DFT results

## Na3H2I(100) (Immm), slab thickness = 8.6 Å
r²SCAN results
surface energy: 0.3 J/m2

## SrPd4In (F-43m), Sr-site K, dopant: K, 25%
r2SCAN+D3(BJ)-ATM results
remark: doubtful
density of states within about 0.4 eV of the Fermi energy: 0.436 states/eV per atom

## YFeSi(100) (P4/nmm), slab thickness = 10.0 Å
AM05 results
electron work function: 3.1 eV

## Ca2PbI6 (P-31m), two-dimensional structure, 3 layers thick
DFT-LDA results
cleaving energy: 0.2 J/m2

## YGa4Al (Pmma), neutral missing Ga atom (next to 4 Al, 6 Ga and 2 Y), 48-atom supercell, elemental reference states
GGA-PBEsol results
remark: doubtful: the cell, or its vacuum, may be too small for this result
defect formation energy: 0.7 eV

## SiSSe (Cmmm), Si-site Sn, 1 out of 8
DFT-LDA results
calculated largest Eg near the Fermi energy: 1.525 eV
calculated ε(lowest unoccupied) − ε(highest occupied): 1.525 eV

## Mg2Y3Au2AgIn(110) (Amm2), slab thickness = 3.8 Å
HSE results
calculated band gap: 0.0 eV

## MgGa5 (C2/m), neutral Mg vacancy, 36-atom cell, Mg-rich
GGA-PBEsol results
remark: doubtful
defect formation energy: 0.7 eV

## ScTiSi (P4/nmm)
MS-PBEl results
density of states within about 0.4 eV of the Fermi energy: 0.821 states/eV per atom

## rock-salt MgSe (Fm-3m), Bi substituting for Mg, 1 in 16
r²SCAN results
substitutional energy: 4.4 eV

## CoPtCuAl5 (P4mm)
MACE-MPA-0 (machine-learned potential) results
Hill-averaged shear modulus GH: 37.49 GPa
Hill Young's modulus EH: 102.5 GPa
C11: 183.8 GPa
C12: 105.7 GPa
C13: 102.9 GPa
C33: 167.2 GPa

## Pb2Ti4O9Cl2 (C2/m)
r²SCAN results
calculated band gap: 2.3 eV